When PdNi2Ga in P4/mmm (-1.6% biaxial strain in the (110) plane) is calculated with AM05, the electronic DOS in a window of about ±0.2 eV centered on the Fermi energy is 0.969 states/eV per atom, the average Fermi velocity is 2.522 10⁵ m/s, the spin polarization P close to the Fermi level is -32.79 %, the largest on-site spin moment is 0.293 μB, the elastic strain energy is 7.098 meV/atom and the average in-plane stress (tensile positive) is -5.568 GPa.

When TiNb in Fd-3m is calculated with LAK, the electronic DOS in a window of about ±0.2 eV centered on the Fermi energy is 1.941 states/eV per atom and the average Fermi velocity is 2.940 10⁵ m/s.

When CaAgSiGe2 in I4mm is calculated with HSE06, the electronic DOS in a window of about ±0.2 eV centered on the Fermi energy is 0.202 states/eV per atom.

We ran vdW-DF-C09 on BaAu2Ga2 in I4/mmm (+2.25% uniaxial strain along [001], other dimensions held) and found that its electronic DOS in a window of about ±0.2 eV centered on the Fermi energy is 0.583 states/eV per atom.

We ran WC on SrPd2Au in R-3m, no. 166 and found that its electronic DOS in a window of about ±0.2 eV centered on the Fermi energy is 0.406 states/eV per atom and its average Fermi velocity is 7.266 10⁵ m/s.

We ran r2SCAN+SOC on AuCu3Zn4 in P4/mmm, no. 123 and found that its electronic DOS in a window of about ±0.2 eV centered on the Fermi energy is 0.242 states/eV per atom.

We ran LDA on CsCl-type InLa in Pm-3m and found that its electronic DOS in a window of about ±0.2 eV centered on the Fermi energy is 0.635 states/eV per atom and its average Fermi velocity is 3.153 10⁵ m/s.

We ran r2SCAN on InAlAsBi in Pmmn, no. 59 (remark: doubtful: the cells may differ in a second way, such as a distortion that only some of them made, so their differences needn't come from the stated change) and found that its electronic DOS in a window of about ±0.2 eV centered on the Fermi energy is 0.308 states/eV per atom.

We ran SCAN on L12 Pt3In in Pm-3m and found that its electronic DOS in a window of about ±0.2 eV centered on the Fermi energy is 0.665 states/eV per atom and its average Fermi velocity is 4.122 10⁵ m/s.

We ran PBEsol on CoNiZnGa in I-4m2 and found that its electronic DOS in a window of about ±0.2 eV centered on the Fermi energy is 0.651 states/eV per atom and its average Fermi velocity is 3.430 10⁵ m/s.

When BaCaAg2Zn2 in P-3m1, no. 164 is calculated with PBEsol, the electronic DOS in a window of about ±0.2 eV centered on the Fermi energy is 0.612 states/eV per atom, the G_Hill is 13.97 GPa, the Hill-averaged Young's modulus is 37.76 GPa, the C11 is 72.58 GPa, the C12 is 39.96 GPa and the C13 is 30.59 GPa.

When TaNbCu3Ru3 in P4mm, no. 99 (cell parameters taken from TaNbCu3Al3) is calculated with r2SCAN, the electronic DOS in a window of about ±0.2 eV centered on the Fermi energy is 0.734 states/eV per atom.

We ran r2SCAN on SrSn2Bi in P4/mmm, no. 123 and found that its electronic DOS in a window of about ±0.2 eV centered on the Fermi energy is 0.560 states/eV per atom.

We ran r2SCAN+rVV10 on Sc3N in R-3c, no. 167 and found that its electronic DOS in a window of about ±0.2 eV centered on the Fermi energy is 1.161 states/eV per atom.

When CaPtSiGe2 in I4mm, no. 107 (ε_biax = +2.4% in the (110) plane) is calculated with HISS, the electronic DOS in a window of about ±0.2 eV centered on the Fermi energy is 0.234 states/eV per atom, the elastic strain energy is 11.33 meV/atom and the average in-plane stress (tensile positive) is 3.949 GPa.

We ran PBEsol on Y2Pt2Ag in Immm, no. 71 (cell parameters taken from Y2Pt2Cu) (remark: doubtful: the average over energy may be far from the value at the Fermi level itself, and can even change the other way) and found that its electronic DOS in a window of about ±0.2 eV centered on the Fermi energy is 0.576 states/eV per atom.

We ran SOGGA on Sc4AgAl3 in Pmmm, no. 47 and found that its electronic DOS in a window of about ±0.2 eV centered on the Fermi energy is 0.690 states/eV per atom.

We ran r2SCAN on BaAl2SiSn in P3m1, no. 156 and found that its electronic DOS in a window of about ±0.2 eV centered on the Fermi energy is 0.195 states/eV per atom, its ħω_p (directional average) is 1.985 eV, its ħω_p,ab is 2.298 eV, its c-axis Drude plasma frequency is 1.121 eV, its direction-averaged ρλ is 60.10 10⁻¹⁶ Ω m² and its in-plane ρ0 × λ (⊥ c) is 47.05 10⁻¹⁶ Ω m².

When In5N2P2As in R3m, no. 160 is calculated with r2SCAN+SOC, the electronic DOS in a window of about ±0.2 eV centered on the Fermi energy is 0.071 states/eV per atom.

We ran PBEsol on La2InSi2 in Immm, no. 71 and found that its electronic DOS in a window of about ±0.2 eV centered on the Fermi energy is 0.673 states/eV per atom, its G_Hill is 43.96 GPa, its Hill-averaged Young's modulus is 109.5 GPa, its ħω_p (directional average) is 3.388 eV, its direction-averaged ρλ is 20.32 10⁻¹⁶ Ω m² and its Voigt-Reuss-Hill Poisson ratio ν_VRH is 0.246.

When CuSnSb in P3m1, no. 156 is calculated with PBEsol, the electronic DOS in a window of about ±0.2 eV centered on the Fermi energy is 0.416 states/eV per atom and the average Fermi velocity is 10.40 10⁵ m/s.

We ran rev-vdW-DF2 on BaSc2Mg in Fm-3m and found that its electronic DOS in a window of about ±0.2 eV centered on the Fermi energy is 2.193 states/eV per atom and its average Fermi velocity is 1.546 10⁵ m/s.

When V2Al in Cmcm, no. 63 (external pressure of 6 GPa) is calculated with HSE06, the electronic DOS in a window of about ±0.2 eV centered on the Fermi energy is 0.538 states/eV per atom.

When Nb4CuGaC2 in P-6m2, no. 187 is calculated with rMS-RPBEl, the electronic DOS in a window of about ±0.2 eV centered on the Fermi energy is 0.411 states/eV per atom.